{"compound": "Zr5Ge3N", "space_group": "P63/mcm", "system": "Hf substituting for Zr (8-fold site), 5% Hf", "method": "r2SCAN+SOC", "density of states within about 0.4 eV of the Fermi level [states/eV per atom]": 0.426}
{"compound": "Sc4Pd4SnPb", "space_group": "P4/m", "method": "LDA", "density of states within about 0.4 eV of the Fermi level [states/eV per atom]": 0.533}
{"compound": "Ca4Mg", "space_group": "Cc, monoclinic", "method": "r2SCAN+D3(BJ)", "density of states within about 0.4 eV of the Fermi level [states/eV per atom]": 1.042}
{"compound": "RhCoNi4Al6", "space_group": "Pmm2, orthorhombic", "system": "neutral Co-on-Al antisite (next to 6 Al, 2 Co, 4 Ni and 2 Rh), calculated in a cell of 24 atoms", "method": "PBEsol", "density of states within about 0.4 eV of the Fermi level [states/eV per atom]": 0.613, "spin polarisation near the Fermi level [%]": -19.51, "largest spin moment on one atom [μB]": 1.514}
{"compound": "Ta10Ge7", "space_group": "P-31m", "method": "HSE06", "density of states within about 0.4 eV of the Fermi level [states/eV per atom]": 0.378}
{"compound": "Ca3Ir4Sn4", "space_group": "I-42m, tetragonal", "method": "BEEF-vdW", "density of states within about 0.4 eV of the Fermi level [states/eV per atom]": 0.474}
{"compound": "Ti2PtAl3", "space_group": "P63/mmc, hexagonal", "method": "HSE06", "density of states within about 0.4 eV of the Fermi level [states/eV per atom]": 0.326, "spin polarisation near the Fermi level [%]": -10.60, "largest spin moment on one atom [μB]": 1.214}
{"compound": "Ti3Ta2NbGeSi2", "space_group": "Amm2, orthorhombic", "method": "HISS+SOC", "density of states within about 0.4 eV of the Fermi level [states/eV per atom]": 0.500, "energy of mixing from Ti3Nb3GeSi2 and Ti3Ta3GeSi2 in the P-62m structure [meV/atom]": 0.127}
{"compound": "Ca2Ir4ZnP3", "space_group": "P-4m2, tetragonal", "method": "PBEsol", "density of states within about 0.4 eV of the Fermi level [states/eV per atom]": 0.397}
{"compound": "Mg2IrCuO6", "space_group": "R3", "system": "Cd substituting for Cu, 1 in 4", "method": "HSE06", "remark": "doubtful: the cell isn't fully relaxed", "density of states within about 0.4 eV of the Fermi level [states/eV per atom]": 0.294}
{"compound": "VMo4Ge3", "space_group": "C2/c", "system": "neutral Mo-on-V antisite, 32-atom cell", "method": "r2SCAN+SOC", "density of states within about 0.4 eV of the Fermi level [states/eV per atom]": 0.578}
{"compound": "VCrPd6", "space_group": "P4/mmm", "system": "Ag substituting for Pd (next to 4 Cr and 8 Pd), 1 in 24", "method": "HSE06", "density of states within about 0.4 eV of the Fermi level [states/eV per atom]": 0.468, "spin polarisation near the Fermi level [%]": 27.71, "net spin moment of the cell [μB]": 19.66, "largest spin moment on one atom [μB]": 3.627}
{"compound": "MnPt2Sn4", "space_group": "R-3m, rhombohedral", "system": "Co-for-Pt substitution, 1/8 substitution", "method": "HSE06", "density of states within about 0.4 eV of the Fermi level [states/eV per atom]": 0.299, "spin polarisation near the Fermi level [%]": 0.63, "net spin moment of the cell [μB]": 16.59, "largest spin moment on one atom [μB]": 4.286}
{"compound": "SnPtS3Te", "space_group": "P3m1, trigonal", "system": "Br-for-S substitution (site 2 of 3), 1/12 substitution", "method": "vdW-DF-C09", "density of states within about 0.4 eV of the Fermi level [states/eV per atom]": 0.434}
{"compound": "BaRhB", "space_group": "P4/nmm, tetragonal", "system": "Ag-for-Rh substitution, 1/8 substitution", "method": "PBEsol", "density of states within about 0.4 eV of the Fermi level [states/eV per atom]": 0.651}
{"compound": "ZrNbSb", "space_group": "Pnma", "system": "neutral Zr vacancy, 24-atom cell", "method": "r2SCAN", "density of states within about 0.4 eV of the Fermi level [states/eV per atom]": 0.433}